Simulation summary

According to DFT-PBEsol, SiC [P6_3mc] (4H structure, (0001) plane under equal biaxial tensile strain, unconstrained out of plane) has an average in-plane true stress at 0.8% biaxial strain of 4.62 GPa, an average in-plane true stress at 2% biaxial strain of 11.0 GPa, an average in-plane true stress at 4% biaxial strain of 20.2 GPa, an average in-plane true stress at 6% biaxial strain of 27.7 GPa, an average in-plane true stress at 8% biaxial strain of 33.7 GPa and an average in-plane true stress at 10% biaxial strain of 38.4 GPa.
At the PBE0-D3(BJ) level, gaseous ZrCp(OEt)3 shows a dipole moment of the molecule, μ of 1.20 D, an orbital energy of the HOMO of -6.95 eV, a calculated HOMO-LUMO energy gap of 6.70 eV, an E_ZPE of 772.3 kJ/mol, a S°_298 of 609 J/(mol K) and a calculated harmonic wavenumber of the strongest IR absorption band of 1192 cm⁻¹.
At the transition-state theory on ωB97M(2)//PBE0-D3(BJ) with Lindemann falloff level, the gas-phase reaction Al(N(CH3)2)2(acac) → Al(CH3C(O)CHC(CH2)O)(N(CH3)2) + HN(CH3)2 (acac: acetylacetonate) (remark: the same calculation in ωB97M-V missed its lab check on main-group rates; the saddle lies below the separated products) shows a base-10 logarithm of the reaction rate constant in s⁻¹ at 300 °C in N2 at 100 Pa of 0.5.
At the r²SCAN+rVV10 level, a C atom (in C4H12NSi; bonded to 3 H and C; one of 3 alike) of the adsorbed product of the step O-H* + SiH2(NHtBu)2 → O-SiH2(NHtBu)* + tBuNH2 on (0001)-oriented α-Al2O3 with its surface hydroxylated to 15.3 bridging OH per nm² (surface coverage 0.73 nm⁻²) (remark: the product may have lower forms) shows a bond length d(C-H) of 1.09 Å, a length of the C–C bond of 1.53 Å and a vertical distance above the highest heavy atom of the adsorbate-free surface of 4.8 Å.
At the LDA on r²SCAN+rVV10 geometries level, a shorted PbZr0.5Ti0.5O3-based FeCAP (P4mm phase, (001) orientation) with Cu(001) electrodes (17 cation planes thick, ending in PbO, ordered alloy, fcc Cu strained to fit the film, single domain) (remark: the same calculation in HSE06 missed its lab check; an interface reacted) shows an electron barrier height for polarization directed away from the interface of 0.85 eV, an n-type Schottky barrier with polarisation pointing towards the interface of 0.70 eV, a Schottky barrier for holes ΦBp (P away from the contact) of 1.48 eV and a hole Schottky barrier height with polarization pointing toward the interface of 1.63 eV.
According to RPBE//rev-vdW-DF2, the reaction CCCCC* → CCC* + C2* on Si-terminated MnP-type RhSi(011) (axes b < a < c) (remark: a much lower path may exist) has a barrier height from the adsorbed reactant to the transition state of 1.97 eV.
At the r²SCAN with HSE06 band edges level, In incorporated on the Cd sublattice (In(Cd)) in zincblende CdS (atoms exchanged with reservoirs of the pure elements) (remark: not checked against measurements) shows an energy of defect formation with the Fermi level at the gap centre of -0.44 eV and a stable charge state q at midgap EF of 1 e.
At the DFT (r2SCAN) level, 2D GeSe (monolayer, SnS prototype) (in a form with no polar shift, on its own relaxed lattice) (remark: not checked against measurements; the gap closes away from the polar form, so it's sensitive to the k-mesh) shows an E − E_polar of 177.35 meV per 4-atom cell.
At the scalar-relativistic LDA level, a neutral S atom interacting with a neutral Ge atom in vacuum (lowest electronic state found, relative to the separated-atom limit) (remark: not checked against measurements) shows an interatomic potential energy U(r) at r = 0.5 Å of 1004.2 eV, an interatomic potential energy U(r) at r = 0.6 Å of 554.6 eV, an interatomic potential energy U(r) at r = 0.7 Å of 312.9 eV, an interatomic potential energy U(r) at r = 0.8 Å of 187.4 eV, an interatomic potential energy U(r) at r = 0.9 Å of 117.7 eV and an interatomic potential energy U(r) at r = 1 Å of 75.49 eV.
According to hybrid DFT (HSE06), oxygen interstitial (O_i) in amorphous Ga-Zn oxide with Ga:Zn = 5:1 (site relaxing to a peroxide at q = 0, d(O–Ga) = 2.00 Å and d(O–Zn) = 2.32 Å on the first O, d(O–Ga) = 1.89, 1.93 Å on the second) (remark: a learned potential made the glass; not checked against measurements, and a related check on crystals missed; one site in one model) has a (0/2-) level relative to the valence band maximum of 1.62 eV.
At the LAK on r²SCAN geometries level, an H atom (neighbours Zn at 1.67 Å (which has 3 O), Zn at 1.69 Å (3 O); nearest O at 2.77 and 2.90 Å) at an O vacancy holding two H (charge +2; as one H on metal and a hydroxyl; the missing O was bonded to 1 In and 3 Zn; nearest metals Zn at 1.9 Å, Zn at 2.0 Å, Zn at 2.4 Å, In at 2.6 Å and Ga at 3.1 Å) in amorphous oxide with a metal composition of In:Ga:Zn = 1:1:4 (remark: such values missed their lab check, which had only other elements; a learned potential made the glass) shows a ²H quadrupole coupling C_Q (eQV_zz/h) of 0.052 MHz and an electric field gradient asymmetry parameter of 0.72.
At the CCSD(T)//ωB97X-D3(BJ) level, the gas-phase bond fission of WF3Cl yielding WF3 + Cl (remark: not checked against measurements; a ground state's spin is unsure) shows a bond dissociation energy (BDE) at 0 K of 3.82 eV.
At the HSE06 on r²SCAN geometries level, one excess Tl atom in hydrogenated a-SiCN at 39 at.% H (cell average, taking the minimum-energy configuration from each cell) (remark: not checked against measurements; the glass is a bond-switching model) shows a (+/0) level relative to the valence band maximum of 2.89 eV.
At the ωB97X-D3(BJ) level, gaseous Hf(NEt2)3⁻ (singlet, anion of: tris(diethylamido)hafnium) (remark: more diffuse functions might bind the anion more) shows a net Hirshfeld charge on the Hf atom of 0.18 e and a Hirshfeld charge on each diethylamido ligand of -0.39 e.
At the r²SCAN on HSE06 geometries level, Ag on Si's site in α-quartz SiO2 [P3221] (charge 0, spin 1/2, about C2 symmetry, nucleus: O with 1 Si at 1.65 Å and 1 Ag at 2.05 Å, with the most spin, mean of 2 alike) (remark: HSE06, which gave the structure, may spread the hole too far) shows a ¹⁷O NQCC of -10.1 MHz and a ∫(ρ↑ − ρ↓) dV over the atom's Voronoi cell of 0.385 electrons.
At the r²SCAN on r²SCAN+rVV10 geometries level, an Al atom (in C4H10AlO; bonded to O and C, and to 3 N of the surface) of the adsorbed product of the step N-H* + AlMe2(OiPr) → N-AlMe(OiPr)* + CH4 on β-Si3N4(0001) with 6.0 NH2 and 6.0 NH per nm² (coverage 0.67 per nm²) (remark: the product may have lower forms) shows an Al Bader charge (ground state) of 2.41 e, a Bader charge on core-ionised Al, counting the hole's positive charge of 2.63 e and an increase in the adsorbate's Bader electron population with the core hole (an overestimate of the charge transfer) of 0.43.
At the DFT (r2SCAN) level, the 12 O atoms (those within 4 Å of the defect) at an O vacancy (charge +2; the missing O was bonded to 1 In and 2 Ga; nearest metals Ga at 2.6 Å, In at 2.7 Å, Ga at 2.8 Å, Zn at 3.3 Å and Ga at 3.3 Å) in amorphous oxide with a metal composition of In:Ga:Zn = 2:1:2 (remark: not checked against measurements; a learned potential made the glass; without the cell's charged background, about 0.2 eV higher per unit of positive charge) shows a mean O 1s ΔBE (initial state, same atoms, defective minus defect-free) of 0.07 eV.
At the PBEsol on r²SCAN+rVV10 geometries level, perovskite BaZrO3 ((001) film at +1% biaxial strain, space group Fmmm, pseudocubic axes a ≤ b) (remark: not checked against measurements; its symmetry isn't settled) shows an average Born effective charge of Ba along the a axis of 2.75 e, a ⟨Z*bb⟩ of Ba of 2.73 e, a ⟨Z*cc⟩ of Ba of 2.73 e, an average Born effective charge of Zr along the a axis of 6.06 e, a ⟨Z*bb⟩ of Zr of 6.04 e and a ⟨Z*cc⟩ of Zr of 6.22 e.
According to DFT-PBEsol, gallium-doped anatase TiO2 (12 f.u. cell, 3 Ti → Ga, 1 additional Ga inserted interstitially) (stress-free, lowest-energy arrangement identified) (remark: the same calculation in r2SCAN+rVV10 missed its lab check; the rutile cell can't hold a distortion that may lower it; these methods wrongly put other TiO2 phases below rutile) has a relative phase energy E − E(rutile) of -37.7 meV per formula unit.
At the LAK on r²SCAN geometries level, an O atom (bonded to 2 In and 1 Ga; 3.42 Å from the defect) at an O vacancy holding two H (charge +2; as one H on metal and a hydroxyl; the missing O was bonded to 1 In and 2 Ga; nearest metals Ga at 1.9 Å, Ga at 2.1 Å, In at 2.3 Å, Zn at 2.9 Å and Zn at 3.1 Å) in amorphous form of InGaZnO4 (remark: such values missed their lab check; a learned potential made the glass; includes a lasting rearrangement of the glass) shows a C_Q(¹⁷O) of 3.96 MHz.
According to r²SCAN-D4//ωB97M-V, the gas-phase reaction Ag(OEt) → Ag(OH) + C2H4 (remark: not checked against measurements; the program warned about an electronic state) has a ΔH‡ (298 K), one step of 174.8 kJ/mol.
At the RPBE//r²SCAN+rVV10 level, the removal of one surface atom as SiCl(g) on Si0.5Ge0.5(100)-(2×1), with one H on each dimer atom, after replacing 0.8 H per nm² by Cl (1.23 nm² cell) (remark: not checked against measurements; an upper bound; one random arrangement of the alloy) shows a ΔE_removal at the most favorable site found, with any ligands drawn from the surface of 4.51 eV.
At the CCSD(T)//ωB97X-D3(BJ) level, the InH(PH3) + H⁻ channel of DEA to gaseous InH2(PH3) (remark: not checked against measurements) shows a reaction threshold energy from thermochemistry at 0 K of 0.81 eV.
According to binary-encounter-Bethe (BEB) theory on Hartree-Fock orbitals with an ωB97M-V threshold, gaseous SnMe2(iPr) (name: isopropyldimethyltin) (remark: not checked against measurements) has a maximum total electron ionization cross section σ_max of 18.5 Å² and a peak position of the electron-impact ionization cross section of 68 eV.
According to rev-vdW-DF2, the elementary step Al(N(CH3)2)(CH3)* → Al(CH3)* + N(CH3)2* over γ-TiAl(110) with Al termination (remark: this method puts whole depositions too far uphill) has a reaction energy for separately adsorbed reactants and products of 0.19 eV.
At the r²SCAN+rVV10 level, AlMe2Cl adsorbed on GaAs(110), with one OH on each top Ga and one H on each top As (adsorbed without dissociation, 0.74/nm²) (remark: the surface is metastable, as it has a lower form; at best metastable, as a reacted form is lower in r2SCAN+rVV10) shows a shortest bond from adsorbate Al to surface O of 1.86 Å, a shortest hydrogen bond donated by surface O-H groups, H···Cl distance of 2.29 Å, a largest change in Al-Cl bond length on adsorption of 0.090 Å and a largest change in Al-C bond length on adsorption of 0.031 Å.
At the DFT-PBEsol level, sphalerite-type AlN with Ca and Hf occupying 25% and 25% of the cation sublattice, respectively (σ = 0, single SQS configuration, Al24Ca12Hf12N48) (remark: not checked against measurements) shows a lattice constant a of 4.716 Å.
According to optB88-vdW on rev-vdW-DF2 geometries, an ordered monolayer of the thiol C2H6S (R-SH → RS* + ½ H2, R = ethyl) on pristine (100) face of TiN (packing density 3.2 molecules/nm², 2 per supercell) (remark: not checked against measurements) has an average reaction energy per adsorbate (uncoated surface and gas as reference, negative = favourable) of -1.38 eV.
At the B2GP-PLYP-D3(BJ)//ωB97X-D3(BJ) level, gaseous FeCpMe(CO)⁻ (doublet, anion of: carbonyl(cyclopentadienyl)(methyl)iron) (remark: spin-contaminated) shows an electronic energy of the S = 3/2 state relative to the S = 1/2 state of 0.01 eV.
According to LAK on r²SCAN geometries, an O atom (bonded to 3 In at 2.06 to 2.18 Å) in amorphous oxide with a metal composition of In:Ga:Zn = 10:1:1 (quenched sample no. 3, free of defects) (remark: such values missed their lab check; a learned potential made the glass; the sign means little, as η is near 1) has a C_Q(¹⁷O) of 4.17 MHz.
At the r²SCAN-D4/SMD//B3LYP-D4 with no outer waters level, the reaction [Sb(OH)4]⁻ + C3H4O4 ⇌ [Sb(C3H2O4)(OH)2(H2O)]⁻ + H2O in aqueous solution (ligand, in any protonation state: malonate) (remark: not checked against measurements, and ωB97M-V/SMD's mean absolute error on binding constants is 8.1 log units) shows a log K value for the reaction at 25 °C of 10.7.
According to r²SCAN+rVV10, a C atom (in C2H5; bonded to 2 H and C, and to 2 Ru of the surface) of reacted GaEt3 (split into C2H5Ga (on Ru) and 2 × C2H5 (on Ru)) on Ru(0001) (clean surface) (surface coverage 0.99 nm⁻²) (remark: other products may be lower) has a minimum bond distance r_min(C–H) of 1.10 Å, a d_max(C–H) of 1.15 Å, a length of the C–C bond of 1.52 Å, a length of the shortest bond from carbon to surface ruthenium of 2.18 Å, a longest adsorbate–surface C–Ru bond of 2.37 Å and a vertical distance above the highest heavy atom of the adsorbate-free surface of 1.9 Å.